Computed values

| compound | symmetry | case | theory | remark | result | expt. |
|---|---|---|---|---|---|---|
| Te$_2$SO$_7$ | Pmn2$_1$, orthorhombic | gap: HSE06 | the Bethe-Salpeter equation (on r²SCAN's bands, from HSE06's gap) | - | first optically allowed excitonic transition energy (using the HSE06 bandgap) 4.32 eV | - |
| C$_4$H$_2$BN | R3m, rhombohedral | - | HSE06 hybrid DFT | - | theoretical E$_g$^dir 4.52 eV | - |
| CuScS2 | P3m1 | (01-11) surface | r2SCAN meta-GGA | may be polar | specific surface energy 0.55 J m⁻² | - |
| Cs$_4$SnF$_3$ | I$\bar{4}$3m, cubic | - | HSE06 hybrid DFT | - | theoretical E$_g$^dir 2.59 eV; theoretical energy gap including spin-orbit interaction 2.55 eV | - |
| In$_8$Ga$_3$N$_{11}$ | P2$_1$, monoclinic | - | DD-RSH-CAM with spin-orbit coupling | - | theoretical DD-RSH-CAM minimum direct gap minus fundamental gap 0.00 eV | - |
| Mn$_3$Fe$_4$Co$_9$ | Pm$\bar{3}$m, cubic | - | r2SCAN meta-GGA | - | density 8.25 g/cm^3; energy above the convex hull of competing phases 0 meV atom⁻¹; E$_{coh}$ 4.63 eV/atom; DOS at the Fermi level 0.20 per eV per atom | - |
| tungstic oxide (WO$_3$) | R3c, rhombohedral | (01$\bar{1}$2)-oriented surface | r2SCAN meta-GGA | - | specific surface energy 0.48 J m⁻² | - |
| GaAl$_4$S$_8$ | F$\bar{4}$3m, cubic | - | r²SCAN+rVV10 | - | density 3.01 g/cm^3; energy above the convex hull of competing phases 68 meV atom⁻¹; E$_{coh}$ 4.34 eV/atom; DOS at the Fermi level 0.60 per eV per atom | - |
| LaBi$_2$Cu$_3$O$_3$Se$_3$ | Pmmn, orthorhombic | - | HSE06 hybrid DFT | - | theoretical E$_g$^dir 1.81 eV; theoretical energy gap including spin-orbit interaction 1.34 eV | - |
| Zr$_4$CuAl$_7$ (11$\bar{2}$6) | R$\bar{3}$m, rhombohedral | - | r2SCAN meta-GGA | - | specific surface energy 1.90 J m⁻² | - |
| V$_2$Ni$_4$Cu$_3$ | C2/m, monoclinic | - | r2SCAN meta-GGA | - | cell volume per atom 11.2 Å³ per atom | - |
| stibnite antimony(III) sulfide | - | - | HSE06 hybrid DFT | - | theoretical electronic band gap 1.82 eV | band gap 1.7 eV (antimonite) |
| Ni$_2$Sn$_5$ | I4/mmm, tetragonal | - | DFT-LDA | - | magnetization M 0.00 μ_B/atom | - |
| Cu$_5$O$_5$N (010) | P$\bar{1}$, triclinic | - | r²SCAN+U+rVV10 | perhaps lowered by a distortion | specific surface energy 1.32 J m⁻² | - |
| Zr$_2$TiTe$_2$ | I4/mmm, tetragonal | - | r²SCAN+rVV10 | - | enthalpy of formation -0.81 eV/atom | - |
| RbAgZrTe$_2$S (10$\bar{1}$) | P2$_1$/m, monoclinic | - | r2SCAN meta-GGA | - | E$_{vac}$ − E$_{VBM}$ 1.91 eV | - |
| CsZr$_3$Te$_2$ | P4/nmm, tetragonal | - | r²SCAN+rVV10 | - | magnetization M 0.00 μ_B/atom | - |
| Nb16InPbSi6C8 | P-6m2 | - | r2SCAN meta-GGA | - | magnetization M 0.00 μ_B/atom | - |
| ScTc$_4$Ge$_2$ | Pnnm, orthorhombic | - | GGA-PBEsol | - | magnetization M 0.00 μ_B/atom | - |
| AgCrP2S6 | P2/c | - | r²SCAN+rVV10 | - | shear modulus of elasticity 16 GPa; Young modulus 42 GPa | - |
| Zn$_{18}$GaZr$_{20}$N$_{40}$ | P1, triclinic | - | r2SCAN meta-GGA | - | cell volume per atom 12.4 Å³ per atom | - |
| LuAM (Lu$_4$Al$_2$O$_9$) | P2$_1$/c, monoclinic | - | r²SCAN+U ΔSCF, scaled to measurement | - | estimated E$_{abs}$ (Ce³⁺, lowest 4f→5d) 3.11 eV | - |
| Pt$_8$AsTe$_7$ | R3m, rhombohedral | - | r2SCAN meta-GGA | - | cell volume per atom 23.3 Å³ per atom | - |
| LiWO3 | P-1 | interstitial H | r²SCAN, against HSE06's band edges | - | depth of the donor charge transition level from the CBM 0.89 eV; deepest defect level measured from the nearest band edge 0.89 eV; H⁺ interstitial formation energy at the valence band edge -0.26 eV | - |